Simulation summary

We ran r2SCAN on S1 Se5 Sn7 Te1 (R3m, No. 160) and found that its energy of formation is -0.39 eV/atom.
We ran HSEsol on MgCo5 (P-62m) (on the lattice of MgRh5) and found that its density of states within about 0.2 eV of the Fermi level is 0.414 states/eV per atom and its spin polarisation near the Fermi level is -42.16 %.
We ran PET-MAD-S 1.6+D3(BJ) (machine-learned potential) on Br1 C3 N1 (P21/m, No. 11) (at a pressure of 2 GPa) (remark: without LO-TO splitting) and found that its top optical phonon is 2313 cm-1.
When O8 Pb1 Rb2 Se2 (R-3m, No. 166) is calculated with MACE-MPA-0 (machine-learned potential), the volume is 17.6 Å³/atom.
We ran evGW0@PBEsol on Br6 Cs2 Li1 Sb1 (Fm-3m, No. 225) and found that its theoretical smallest direct gap is 4.274 eV.
When In2Ga2AlN5 (R3m) is calculated with GFN1-xTB (tight binding), the volume is 14.4 Å³/atom.
When Ba1 Se3 Si1 (C2/m, No. 12) is calculated with PBEsol, the theoretical smallest direct gap is 2.092 eV.
We ran PET-OMAD-S (machine-learned potential) on Hf2MoPd (Fm-3m) and found that its energy of formation is -0.40 eV/atom.
We ran LDA on Al1 Bi1 O3 (Cm, No. 8) and found that its energy of formation is -2.28 eV/atom.
We ran PET-OMAD-S (machine-learned potential) on La2Pd2PBiO2 (P4mm) (remark: doubtful: it relaxed to a cell whose proportions differ from the given one's by over 8%; without LO-TO splitting) and found that its top optical phonon is 329 cm-1.
When ordered Ir2Ge0.5Si0.5 (P4mm, No. 99) is calculated with PBEsol, the energy of formation is -0.06 eV/atom.
We ran PBEsol on H6 Rb1 Ru1 Y1 (F-43m, No. 216) (constrained to the KYRuH6 lattice) and found that its lowest optical phonon at the zone centre (negative if imaginary) is 111.1 cm⁻¹, its mean electronic relative permittivity is 5.692, its long-wavelength refractive index (mean over directions) is 2.386 and its birefringence (extraordinary less ordinary index) is 0.000.
We ran HSE06 on K2Ca2I5Br (Amm2) and found that its energy of formation is -1.87 eV/atom.
We ran HSE06 on Na2SnZrSe4 (P2/m) and found that its theoretical smallest direct gap is 0.423 eV.
When As8 Ga9 N1 (P31m, No. 157) (+1.6% isotropic strain within the (10-10) plane) is calculated with r2SCAN (remark: doubtful: differences from other cells or methods may come from unequal k-meshes, smearings or other settings), the lowest optical phonon at the zone centre (negative if imaginary) is 59.98 cm⁻¹.
When Pt1 Sc1 Zn1 (Cmcm, No. 63) is calculated with HSE03, the density of states within about 0.2 eV of the Fermi level is 0.417 states/eV per atom.
We ran HSE06 on Ag2 Ca1 Se2 (I4/mmm, No. 139) (constrained to the SrAg2Se2 lattice) and found that its mean distance to the nearest neighbour is 2.909 Å and its mean distance from the Ca site to its 8 nearest neighbours is 3.318 Å.
In experiments on unstrained InP (F-43m), the band gap is 1.42 eV. When zinc-blende indium(III) phosphide (F-43m, No. 216) (under +1.8% shear between [001] and [110]) is calculated with vdW-DF-cx, the theoretical smallest direct gap is 0.471 eV.
We ran LDA on Br6 Pb2 Sn1 (R-3m, No. 166) and found that its bulk modulus is 19 GPa.
We ran r2SCAN on As1 Ga4 N1 Sb2 (I-42m, No. 121) and found that its density is 5.764 g/cm³, its mean distance to the nearest neighbour is 2.233 Å, its lattice constant a is 5.637 Å, its lattice constant c is 11.08 Å and its mean distance from Sb to its 4 nearest neighbours is 2.592 Å.
We ran PBEsol on In3GaSb4 (Pm) and found that its energy of formation is -0.06 eV/atom.
We ran MACE-MPA-0 (machine-learned potential) on BaIn2S2Se2 (Cccm) and found that its shear modulus (Hill average) is 14.40 GPa, its Young's modulus (Hill average) is 36.60 GPa, its Poisson's ratio (Hill average) is 0.271, its longitudinal speed of sound in a polycrystal is 3.195 km/s, its transverse speed of sound in a polycrystal is 1.791 km/s and its elastic Debye temperature is 188.7 K.
We ran M06-HF on AgBS2 (I-42d) (-2% biaxial strain in the (001) plane) and found that its theoretical band gap is 7.92 eV.
We ran vdW-DF2 on Ru2 Sc3 Zn1 (P4/mmm, No. 123) and found that its lowest optical phonon at the zone centre (negative if imaginary) is 84.75 cm⁻¹.